How well do first-principles methods describe (NH4)2PtBr6 (Fm-3m)?

### Density
| source | value | notes |
|---|---|---|
| r2SCAN+rVV10 | 4.36 g/cm³ | calculated |
| expt. | 4.26 g/cm³ | cubic, 297 K |
| expt. | 4.265 g/cm³ | 297 K |